{"formula": "melt-quenched amorphous InGaZnO4 (quench rate 270 K/ps)", "case": "O atom (bonded to 1 In, 1 Ga and 2 Zn; 2.78 Å from the defect) at an O vacancy holding two H (charge +2; as one H on metal and a hydroxyl; the missing O was bonded to 1 In, 1 Ga and 2 Zn; nearest metals Ga at 1.8 Å, Zn at 2.1 Å, In at 2.3 Å, Zn at 2.5 Å and Zn at 3.3 Å)", "xc": "r²SCAN", "remark": "not checked against measurements; a learned potential made the glass; without the cell's charged background, about 0.2 eV higher per unit of positive charge; with the core hole its sign may differ", "initial-state O 1s binding-energy shift (relative to its element's mean in the defect-free film) [eV]": 0.27, "initial-state O 1s binding-energy shift (relative to the same atom without the defect) [eV]": -0.09}